Computed values

G0W0 from r²SCAN (with r²SCAN's spin-orbit coupling added) run on CsCl-type thallium(I) iodide finished: calculated min. direct gap (G0W0, incl. SOC) = 2.82 eV, lowest direct bandgap relative to the fundamental bandgap (one-shot GW with spin-orbit interaction) = 0.85 eV
G0W0 from r²SCAN (with r²SCAN's spin-orbit coupling added) run on NaNbO3 in R3c finished: calculated min. direct gap (G0W0, incl. SOC) = 4.59 eV, lowest direct bandgap relative to the fundamental bandgap (one-shot GW with spin-orbit interaction) = 0.00 eV
G0W0 from r²SCAN (with r²SCAN's spin-orbit coupling added) run on BaTeO3 (barium tellurite) in R3m finished: calculated min. direct gap (G0W0, incl. SOC) = 2.72 eV, lowest direct bandgap relative to the fundamental bandgap (one-shot GW with spin-orbit interaction) = 0.00 eV
G0W0 from r²SCAN run on Na2TiF6 (sodium fluorotitanate) in P321 finished: calculated min. direct gap (G0W0, incl. SOC) = 9.83 eV, lowest direct bandgap relative to the fundamental bandgap (one-shot GW with spin-orbit interaction) = 0.00 eV
G0W0 from r²SCAN run on Na6MgO4 in P63mc finished: calculated min. direct gap (G0W0, incl. SOC) = 5.07 eV, lowest direct bandgap relative to the fundamental bandgap (one-shot GW with spin-orbit interaction) = 0.04 eV
G0W0 from r²SCAN (with r²SCAN's spin-orbit coupling added) run on AcBiSb2O8 in C2 finished: calculated min. direct gap (G0W0, incl. SOC) = 4.61 eV, lowest direct bandgap relative to the fundamental bandgap (one-shot GW with spin-orbit interaction) = 0.09 eV
G0W0 from r²SCAN (with r²SCAN's spin-orbit coupling added) run on KTlBi2S4 in P2/m finished: calculated min. direct gap (G0W0, incl. SOC) = 0.79 eV, lowest direct bandgap relative to the fundamental bandgap (one-shot GW with spin-orbit interaction) = 0.00 eV
G0W0 from r²SCAN (with r²SCAN's spin-orbit coupling added) run on Li3YBi2Se2S4 in P-3m1 finished: calculated min. direct gap (G0W0, incl. SOC) = 1.58 eV, lowest direct bandgap relative to the fundamental bandgap (one-shot GW with spin-orbit interaction) = 0.05 eV
G0W0 from r²SCAN (with r²SCAN's spin-orbit coupling added) run on Bi2ScAlO6 in R3 finished: calculated min. direct gap (G0W0, incl. SOC) = 4.06 eV, lowest direct bandgap relative to the fundamental bandgap (one-shot GW with spin-orbit interaction) = 0.05 eV
G0W0 from r²SCAN (with r²SCAN's spin-orbit coupling added) run on KBaInI4 in I212121 finished: calculated min. direct gap (G0W0, incl. SOC) = 4.70 eV, lowest direct bandgap relative to the fundamental bandgap (one-shot GW with spin-orbit interaction) = 0.32 eV
G0W0 from r²SCAN (with r²SCAN's spin-orbit coupling added) run on GaSi3P in R3m finished: calculated min. direct gap (G0W0, incl. SOC) = 1.88 eV, lowest direct bandgap relative to the fundamental bandgap (one-shot GW with spin-orbit interaction) = 0.50 eV
G0W0 from r²SCAN (with r²SCAN's spin-orbit coupling added) run on RbAuTe in Pmma finished: calculated min. direct gap (G0W0, incl. SOC) = 1.98 eV, lowest direct bandgap relative to the fundamental bandgap (one-shot GW with spin-orbit interaction) = 0.15 eV